DFT results

We ran r2SCAN with HSE06 band edges on Cl_O in xenotime YPO₄ and found that its E_ZPL (hole capture, initial charge -1) is 4.11 eV, its E_rel (h⁺ capture at q = -1) is 1.84 eV, its average phonon energy ⟨ħω⟩ for hole trapping at a defect of charge -1 is 73 meV, its lower bound on the Huang–Rhys factor S for hole capture in charge state -1 is 25.2, its classical NMP hole-capture barrier (initial charge state -1) is 0.70 eV and its luminescence peak if a centre of charge -1 captures a hole radiatively is 2.27 eV.

When Mg on Cu's site in Cu2In2Se3S in C2 (in the growth that favours it most) is calculated with r2SCAN with HSE06 band edges (remark: further charges may be stable), the defect formation enthalpy with the Fermi energy at midgap is 0.22 eV.

When the (1 1 0) facet of NaMoSbO₅ in P2₁/c (O-terminated, with O, O, Mo and MoSbO beneath, from the bulk band edges) is calculated with r²SCAN, the E_vac − E_CBM is 4.32 eV.

When V_Se in chalcopyrite AgGaSe₂ in I4̄2d is calculated with HSE, the charge-state transition level (2+/0) referenced to the VBM is 0.68 eV, the charge-state transition level (2+/0) under the CBM is 0.72 eV, the charge-state transition level (0/−) referenced to the VBM is 1.32 eV and the charge-state transition level (0/−) under the CBM is 0.08 eV.

We ran HSE on N on O's site in scheelite-type KTcO4 in I41/a and found that its charge-state transition level (3+/2+) referenced to the VBM is 0.23 eV, its charge-state transition level (3+/2+) under the CBM is 4.54 eV, its charge-state transition level (2+/+) referenced to the VBM is 1.70 eV, its charge-state transition level (2+/+) under the CBM is 3.07 eV, its charge-state transition level (+/0) referenced to the VBM is 2.59 eV and its charge-state transition level (+/0) under the CBM is 2.18 eV.

When MnCoAl₂ in P4/mmm is calculated with r²SCAN, the net magnetization is 0.64 Bohr magnetons per atom.

We ran r²SCAN on the (1 1 0) facet of B2 ZrCo in Pm3̄m (ZrCo-terminated, with ZrCo beneath) and found that its average surface stress (fxx + fyy)/2 (positive in tension) is 3.1 N/m.

When Ti_Nb in Sc₁₁Nb₃O₂₄ in P1 (site 1a: 0.1 0.58 0.29) is calculated with r2SCAN with HSE06 band edges (remark: further charges may be stable), the full width at half maximum of the emission band at 300 K for electron capture at charge 0 is 0.66 eV.

When the (0 1 0) facet of PbTi₂O₆ in C2/m (PbTi₂O₆-terminated, with PbTi₂O₆ beneath) is calculated with r²SCAN, the Ti surface-atom displacement along the outward normal, referenced to the slab center is -0.08 Å and the Pb surface-atom displacement along the outward normal, referenced to the slab center is -0.27 Å.

We ran HSE on S_O in Sr(NO₃)₂ in Pa3̄ and found that its charge-state transition level (2+/0) referenced to the VBM is 1.11 eV and its charge-state transition level (2+/0) under the CBM is 4.77 eV.

We ran r²SCAN on the (101̄1) facet of Ca₂RhZn₃ in R3̄m (Zn-terminated, with Ca beneath and, on the other side, Ca-terminated, with RhZn₂ beneath) and found that its average surface formation energy is 0.87 J/m^2 and its mean tensile surface stress τ (in-plane average) is 2.0 N/m.

When Sn_Zr in ZrSnF₆ in P2/c is calculated with r2SCAN+rVV10 with HSE06 band edges (remark: further charges may be stable), the zero-phonon transition energy for electron capture by the q = -1 defect is 2.67 eV, the structural relaxation energy after a defect of charge -1 captures an electron is 1.73 eV, the mean phonon energy ħω for electron capture at q = -1 is 48 meV, the lower bound on the Huang–Rhys factor S for electron capture in charge state -1 is 35.8, the classical barrier for nonradiative electron capture in the -1 charge state is 0.13 eV and the luminescence peak if a centre of charge -1 captures an electron radiatively is 0.94 eV.

When Ge2Sb2S5 in P-3m1 is calculated with r2SCAN+rVV10, the ΔHf is -0.18 eV per atom.

We ran r2SCAN+rVV10 on the (11-21) surface of YbMg2Bi2 in P-3m1 (ending in Mg over Bi) and found that its average surface stress (fxx + fyy)/2 (positive in tension) is 0.9 N/m.

We ran r2SCAN+U on the (213̄4) facet of TiTa₃O₆ in R3̄ (TiTa₃O₆-terminated, with TiTa₃O₆ beneath) and found that its workfunction is 3.10 eV.

When V_N in Sm₂O₂(CN₂) in P3̄m1 (growth conditions most conducive to defect formation) is calculated with r2SCAN with HSE06 band edges (remark: further charges may be stable), the ΔEf(q = +1) with the Fermi energy at the VBM is -1.57 eV, the ΔEf(q = 0) with the Fermi energy at the VBM is 2.48 eV, the ΔEf(q = -1) with the Fermi energy at the VBM is 7.05 eV, the ΔEf(q = -2) with the Fermi energy at the VBM is 11.79 eV and the ΔEf(q = -3) with the Fermi energy at the VBM is 16.66 eV.

We ran DD-RSH-CAM on Nb_Zr in La₄Zr₃O₁₂ in P1 (site 1a: 0.72 0.41 0.88) and found that its charge-state transition level (+/0) referenced to the VBM is 4.49 eV, its charge-state transition level (+/0) under the CBM is 2.08 eV, its charge-state transition level (0/−) referenced to the VBM is 5.29 eV, its charge-state transition level (0/−) under the CBM is 1.27 eV, its charge-state transition level (−/2−) referenced to the VBM is 5.74 eV and its charge-state transition level (−/2−) under the CBM is 0.83 eV.

When the Al_Si-Si_N complex in β-Si₃N₄ is calculated with HSE, the binding energy (energy released on pairing) for Fermi level in the middle of the gap is -0.04 eV, the binding energy (energy released on pairing) for Fermi level at the conduction band minimum is -1.01 eV and the binding energy (energy released on pairing) for neutral defects is 3.04 eV.

We ran r2SCAN with HSE06 band edges on V_Sr in SrMg₂N₂ in P3̄m1 (growth conditions most conducive to defect formation) (remark: further charges may be stable) and found that its defect formation enthalpy with the Fermi energy at midgap is 2.68 eV.

We ran HSE on Hg vacancy in HgZn2Se3 in Cc and found that its charge-state transition level (2+/0) referenced to the VBM is 0.29 eV, its charge-state transition level (2+/0) under the CBM is 1.15 eV, its charge-state transition level (0/2−) referenced to the VBM is 0.50 eV and its charge-state transition level (0/2−) under the CBM is 0.93 eV.

We ran HSE on V_O in RbBaScSi₃O₉ in P2₁/c (atomic position 4e: 0.1, 0.71, 0.0) (remark: further charges may be stable) and found that its charge-state transition level (2+/+) referenced to the VBM is 3.27 eV, its charge-state transition level (2+/+) under the CBM is 3.23 eV, its charge-state transition level (+/0) referenced to the VBM is 3.36 eV and its charge-state transition level (+/0) under the CBM is 3.15 eV.

We ran r²SCAN on the (100) surface of Ti6Ir7Al16 in Fm-3m (ending in half a plane of Al over Ti4Ir3) and found that its workfunction is 4.17 eV.

When the (011̄2) facet of CaBi₂PdO₆ in R3 (terminated by 2 O, with Ca beneath, from the bulk band edges) is calculated with r²SCAN, the E_vac − E_CBM is 2.71 eV.

When Y_C in 4H-SiC (Wyckoff position 2a at (0, 0, 0.19), chemical potentials most favourable to the defect) is calculated with r2SCAN with HSE06 band edges (remark: further charges may be stable), the defect formation enthalpy with the Fermi energy at midgap is 10.50 eV.

We ran r2SCAN+rVV10 with HSE06 band edges on Mg on Ho's site in CsHoCdTe3 in Cmcm (remark: further charges may be stable; 4f levels left out) and found that its charge-state transition level (0/−) referenced to the VBM is 0.39 eV and its charge-state transition level (0/−) under the CBM is 1.81 eV.

We ran r2SCAN+U on the (1 1 0) facet of CuCoF₄ in Cmmm (terminated by half a layer of Cu, with F beneath) and found that its calculated surface gap is 0.50 eV.

We ran HSE on interstitial Li in CsMgH3 in R-3m (remark: further charges may be stable) and found that its charge-state transition level (+/0) referenced to the VBM is 3.59 eV and its charge-state transition level (+/0) under the CBM is 0.09 eV.

When CuMnP₂Se₆ in C2 is calculated with r2SCAN+rVV10, the calculated energy band gap of an isolated layer is 0.00 eV and the calculated band gap of the insulating spin channel in the monolayer is 1.60 eV.

When the (1 1 0) facet of Ca₂Ni₃O₈ in C2/m (O-terminated, with O and Ca beneath, from the bulk band edges) is calculated with r2SCAN+U, the E_vac − E_CBM is 4.60 eV.

We ran r²SCAN on the (1 1 2) facet of La₂RuRh₃As₄ in P4̄m2 (RhAs-terminated, with La₂RuRhAs₂ beneath) and found that its surface energy is 1.05 J/m^2.

We ran HSE on Si migration by the interstitial mechanism in GaN (wurtzite, charge +2) (remark: In r2SCAN a form with the displaced host atom further from the guest, or the host further rearranged, lies up to 0.3 eV below the lowest compact form; this method missed its lab check) and found that its migration energy within the (0 0 1) plane is 1.25 eV.

We ran HSE on Li_Ba in LiBaAs in P6̄m2 (remark: further charges may be stable) and found that its charge-state transition level (3+/−) referenced to the VBM is 0.04 eV and its charge-state transition level (3+/−) under the CBM is 1.18 eV.